Computed values

We ran r2SCAN on CuAl3O5 (P-3m1) and found that its theoretical least direct gap is 2.56 eV.